Calculated properties

Co in #194, freestanding [2-1-10]-oriented nanowire, 0.87 nm in diameter,, 14 atoms per unit cell, T = 300 K, transport along the wire axis by PBEsol (remark: not checked against measurements) -> ballistic conductance 10.8 G₀, specific ballistic conductance Gb/A 1.42 ×10¹⁵ S/m², ballistic conductance per unit area relative to bulk 1.28, σ/σ_bulk in the constant relaxation time approximation with τ = τ_bulk 1.28, G↑/(G↑ + G↓) in the ballistic limit (↑ = majority spin) 42 %
W in #229, freestanding [110]-oriented nanowire, 0.8 nm in diameter,, 14 atoms per unit cell, T = 300 K, transport along the wire axis by RPBE on rescaled r²SCAN geometries (remark: not checked against measurements; functionals differ widely on its moments; the k-mesh may miscount a channel) -> ballistic conductance 6.52 G₀, specific ballistic conductance Gb/A 0.998 ×10¹⁵ S/m², ballistic conductance per unit area relative to bulk 1.22, σ/σ_bulk in the constant relaxation time approximation with τ = τ_bulk 0.380
MoSi2 in #139, freestanding [001]-oriented nanowire, 0.63 nm in diameter,, 18 atoms per unit cell, composition Mo6Si12, T = 300 K, transport along the wire axis by PBEsol + non-self-consistent spin-orbit coupling on rescaled r²SCAN geometries (remark: not checked against measurements) -> ballistic-limit conductance (chemical potential shift Δμ = -0.2 eV) 3.60 G₀, ballistic-limit conductance (chemical potential shift Δμ = -0.1 eV) 3.99 G₀, ballistic-limit conductance (chemical potential shift Δμ = +0.1 eV) 2.94 G₀, ballistic-limit conductance (chemical potential shift Δμ = +0.2 eV) 3.28 G₀
Ag in #225, freestanding [110]-oriented nanowire, 0.78 nm in diameter,, 8 atoms per unit cell, T = 300 K, transport along the wire axis by PBEsol + non-self-consistent spin-orbit coupling on rescaled r²SCAN geometries (remark: not checked against measurements) -> ballistic conductance 5.98 G₀, specific ballistic conductance Gb/A 0.998 ×10¹⁵ S/m², ballistic conductance per unit area relative to bulk 1.08, σ/σ_bulk in the constant relaxation time approximation with τ = τ_bulk 1.03
Nb in Im-3m, free-standing 0.83 nm diameter [110] nanowire, 14 atoms per repeat, 300 K, current along the wire by PBEsol on rescaled r²SCAN geometries (remark: not checked against measurements; functionals differ widely on its moments) -> ballistic-limit conductance (chemical potential shift Δμ = -0.2 eV) 5.38 G₀, ballistic-limit conductance (chemical potential shift Δμ = -0.1 eV) 6.16 G₀, ballistic-limit conductance (chemical potential shift Δμ = +0.1 eV) 5.73 G₀, ballistic-limit conductance (chemical potential shift Δμ = +0.2 eV) 5.81 G₀
RhAl in Pm-3m, free-standing 1.16 nm diameter [100] nanowire, 24 atoms per repeat, as Al12Rh12, 300 K, current along the wire by PBEsol on rescaled r²SCAN geometries (remark: not checked against measurements) -> ballistic-limit conductance (chemical potential shift Δμ = -0.2 eV) 10.3 G₀, ballistic-limit conductance (chemical potential shift Δμ = -0.1 eV) 11.5 G₀, ballistic-limit conductance (chemical potential shift Δμ = +0.1 eV) 9.26 G₀, ballistic-limit conductance (chemical potential shift Δμ = +0.2 eV) 9.00 G₀
Al in #225, freestanding [110]-oriented nanowire, 1 nm in diameter,, 14 atoms per unit cell, T = 300 K, transport along the wire axis by PBEsol on rescaled r²SCAN geometries (remark: not checked against measurements) -> ballistic conductance 16.9 G₀, specific ballistic conductance Gb/A 1.64 ×10¹⁵ S/m², ballistic conductance per unit area relative to bulk 1.13, σ/σ_bulk in the constant relaxation time approximation with τ = τ_bulk 0.961
TiSi2 in #70, freestanding [010]-oriented nanowire, 0.57 nm in diameter,, a < b < c setting, 15 atoms per wire unit cell, composition Ti5Si10, T = 300 K, transport along the wire axis by r²SCAN (remark: not checked against measurements; partly reconstructed from the ideal cut; gapped, so only thermal carriers conduct and the value is very unsure) -> ballistic conductance 0.0117 G₀, specific ballistic conductance Gb/A 0.0036 ×10¹⁵ S/m², ballistic conductance per unit area relative to bulk 0.0060, σ/σ_bulk in the constant relaxation time approximation with τ = τ_bulk 0.0014
Cu in Fm-3m, free-standing 0.76 nm diameter [110] nanowire, 10 atoms per repeat, 300 K, current along the wire by r²SCAN (remark: not checked against measurements) -> ballistic conductance 8.00 G₀, specific ballistic conductance Gb/A 1.37 ×10¹⁵ S/m², ballistic conductance per unit area relative to bulk 1.17, σ/σ_bulk in the constant relaxation time approximation with τ = τ_bulk 1.11
VSi2 in #180, freestanding [2-1-10]-oriented nanowire, 0.46 nm in diameter,, 6 atoms per unit cell, composition V2Si4, T = 300 K, transport along the wire axis by r²SCAN (remark: not checked against measurements; magnetic here, unlike the bulk, perhaps spuriously; its moments gain little, and may vanish with more k-points) -> ballistic-limit conductance (chemical potential shift Δμ = -0.2 eV) 0.0135 G₀, ballistic-limit conductance (chemical potential shift Δμ = -0.1 eV) 0.0003 G₀, ballistic-limit conductance (chemical potential shift Δμ = +0.1 eV) 0.0003 G₀, ballistic-limit conductance (chemical potential shift Δμ = +0.2 eV) 0.0165 G₀
CoAl in #221, freestanding [111]-oriented nanowire, 1.26 nm in diameter,, 54 atoms per unit cell, composition Al27Co27, T = 300 K, transport along the wire axis by RPBE on rescaled PBEsol geometries (remark: not checked against measurements; functionals differ widely on its moments; the k-mesh may miscount a channel) -> ballistic conductance 9.66 G₀, specific ballistic conductance Gb/A 0.582 ×10¹⁵ S/m², ballistic conductance per unit area relative to bulk 1.38, σ/σ_bulk in the constant relaxation time approximation with τ = τ_bulk 0.681, G↑/(G↑ + G↓) in the ballistic limit (↑ = majority spin) 44 %
IrAl in #221, freestanding [100]-oriented nanowire, 1.85 nm in diameter,, 60 atoms per unit cell, composition Al30Ir30, T = 300 K, transport along the wire axis by RPBE on rescaled r²SCAN geometries (remark: not checked against measurements; the k-mesh may miscount a channel) -> ballistic-limit conductance (chemical potential shift Δμ = -0.2 eV) 23.7 G₀, ballistic-limit conductance (chemical potential shift Δμ = -0.1 eV) 22.3 G₀, ballistic-limit conductance (chemical potential shift Δμ = +0.1 eV) 21.0 G₀, ballistic-limit conductance (chemical potential shift Δμ = +0.2 eV) 19.8 G₀
CuAl2 in #140, freestanding [100]-oriented nanowire, 1.48 nm in diameter,, 72 atoms per unit cell, composition Al48Cu24, T = 300 K, transport along the wire axis by r²SCAN (remark: not checked against measurements; partly reconstructed from the ideal cut; the k-mesh may miscount a channel) -> ballistic conductance 11.6 G₀, specific ballistic conductance Gb/A 0.522 ×10¹⁵ S/m², ballistic conductance per unit area relative to bulk 0.562, σ/σ_bulk in the constant relaxation time approximation with τ = τ_bulk 0.330
TaP in #109, freestanding [110]-oriented nanowire, 0.65 nm in diameter,, 10 atoms per unit cell, composition Ta5P5, T = 300 K, transport along the wire axis by RPBE on rescaled r²SCAN geometries (remark: not checked against measurements; partly reconstructed from the ideal cut) -> ballistic-limit conductance (chemical potential shift Δμ = -0.2 eV) 3.99 G₀, ballistic-limit conductance (chemical potential shift Δμ = -0.1 eV) 3.98 G₀, ballistic-limit conductance (chemical potential shift Δμ = +0.1 eV) 2.99 G₀, ballistic-limit conductance (chemical potential shift Δμ = +0.2 eV) 2.98 G₀
MoP in P-6m2, free-standing 0.48 nm diameter [0001] nanowire, 4 atoms per repeat, as Mo2P2, 300 K, current along the wire by RPBE on rescaled r²SCAN geometries (remark: not checked against measurements; partly reconstructed from the ideal cut; gapped, so only thermal carriers conduct and the value is very unsure) -> ballistic conductance 0.0023 G₀, specific ballistic conductance Gb/A 0.0010 ×10¹⁵ S/m², ballistic conductance per unit area relative to bulk 0.0013, σ/σ_bulk in the constant relaxation time approximation with τ = τ_bulk 0.0004
Pt in #225, freestanding [100]-oriented nanowire, 0.63 nm in diameter,, 8 atoms per unit cell, T = 300 K, transport along the wire axis by r²SCAN on rescaled PBEsol geometries (remark: not checked against measurements; very sensitive to the Fermi level) -> ballistic conductance 3.05 G₀, specific ballistic conductance Gb/A 0.760 ×10¹⁵ S/m², ballistic conductance per unit area relative to bulk 0.368, σ/σ_bulk in the constant relaxation time approximation with τ = τ_bulk 0.205
RuAl in #221, freestanding [100]-oriented nanowire, 0.95 nm in diameter,, 16 atoms per unit cell, composition Al8Ru8, T = 300 K, transport along the wire axis by PBEsol on rescaled r²SCAN geometries (remark: not checked against measurements; functionals differ widely on its moments) -> ballistic-limit conductance (chemical potential shift Δμ = -0.2 eV) 13.8 G₀, ballistic-limit conductance (chemical potential shift Δμ = -0.1 eV) 12.4 G₀, ballistic-limit conductance (chemical potential shift Δμ = +0.1 eV) 12.6 G₀, ballistic-limit conductance (chemical potential shift Δμ = +0.2 eV) 11.1 G₀
Rh in #225, freestanding [100]-oriented nanowire, 1.21 nm in diameter,, 32 atoms per unit cell, T = 300 K, transport along the wire axis by RPBE on rescaled r²SCAN geometries (remark: not checked against measurements; functionals differ widely on its moments) -> ballistic-limit conductance (chemical potential shift Δμ = -0.2 eV) 20.0 G₀, ballistic-limit conductance (chemical potential shift Δμ = -0.1 eV) 16.3 G₀, ballistic-limit conductance (chemical potential shift Δμ = +0.1 eV) 18.6 G₀, ballistic-limit conductance (chemical potential shift Δμ = +0.2 eV) 19.9 G₀
TiAl in #123, freestanding [100]-oriented nanowire, 0.85 nm in diameter,, indices of the four-atom cell, 14 atoms per repeat, as Al7Ti7, 300 K, current along the wire by r²SCAN (remark: not checked against measurements; magnetic here, unlike the bulk, perhaps spuriously) -> ballistic conductance 1.85 G₀, specific ballistic conductance Gb/A 0.254 ×10¹⁵ S/m², ballistic conductance per unit area relative to bulk 0.298, σ/σ_bulk in the constant relaxation time approximation with τ = τ_bulk 0.202, G↑/(G↑ + G↓) in the ballistic limit (↑ = majority spin) 46 %
Au in #225, freestanding [100]-oriented nanowire, 0.47 nm in diameter,, 4 atoms per unit cell, T = 300 K, transport along the wire axis by r²SCAN (remark: not checked against measurements) -> ballistic conductance 3.00 G₀, specific ballistic conductance Gb/A 1.36 ×10¹⁵ S/m², ballistic conductance per unit area relative to bulk 1.57, σ/σ_bulk in the constant relaxation time approximation with τ = τ_bulk 0.992
WSi2 in I4/mmm, free-standing 1.06 nm diameter [100] nanowire, 21 atoms per repeat, as W7Si14, 300 K, current along the wire by PBEsol + non-self-consistent spin-orbit coupling on rescaled r²SCAN geometries (remark: not checked against measurements; functionals differ widely on its moments; its moments gain little, and may vanish with more k-points) -> ballistic conductance 5.20 G₀, specific ballistic conductance Gb/A 0.460 ×10¹⁵ S/m², ballistic conductance per unit area relative to bulk 3.51, σ/σ_bulk in the constant relaxation time approximation with τ = τ_bulk 1.44
Ir in #225, freestanding [100]-oriented nanowire, 1 nm in diameter,, 21 atoms per unit cell, T = 300 K, transport along the wire axis by PBEsol on rescaled r²SCAN geometries (remark: not checked against measurements) -> ballistic-limit conductance (chemical potential shift Δμ = -0.2 eV) 12.3 G₀, ballistic-limit conductance (chemical potential shift Δμ = -0.1 eV) 12.4 G₀, ballistic-limit conductance (chemical potential shift Δμ = +0.1 eV) 6.91 G₀, ballistic-limit conductance (chemical potential shift Δμ = +0.2 eV) 7.24 G₀
CoSi in #198, freestanding [111]-oriented nanowire, 0.98 nm in diameter,, 54 atoms per unit cell, composition Co27Si27, T = 300 K, transport along the wire axis by PBEsol on rescaled r²SCAN geometries (remark: not checked against measurements; partly reconstructed from the ideal cut; the k-mesh may miscount a channel) -> ballistic-limit conductance (chemical potential shift Δμ = -0.2 eV) 1.95 G₀, ballistic-limit conductance (chemical potential shift Δμ = -0.1 eV) 1.72 G₀, ballistic-limit conductance (chemical potential shift Δμ = +0.1 eV) 1.19 G₀, ballistic-limit conductance (chemical potential shift Δμ = +0.2 eV) 1.43 G₀
Mo in Im-3m, free-standing 0.44 nm diameter [100] nanowire, 3 atoms per repeat, 300 K, current along the wire by r²SCAN (remark: not checked against measurements; partly reconstructed from the ideal cut; magnetic here, unlike the bulk, perhaps spuriously; very sensitive to the Fermi level) -> ballistic-limit conductance (chemical potential shift Δμ = -0.2 eV) 1.65 G₀, ballistic-limit conductance (chemical potential shift Δμ = -0.1 eV) 1.18 G₀, ballistic-limit conductance (chemical potential shift Δμ = +0.1 eV) 1.75 G₀, ballistic-limit conductance (chemical potential shift Δμ = +0.2 eV) 2.24 G₀